At the PET-OMAD-S (machine-learned potential) level, ZnBeSi₂As₄ (I4̄2m, No. 121) shows a shear modulus (Hill average) of 46.11 GPa, a Young's modulus (Hill average) of 114.7 GPa, an elastic constant C11 of 116.7 GPa, an elastic constant C12 of 53.17 GPa, an elastic constant C13 of 54.18 GPa and an elastic constant C33 of 115.1 GPa.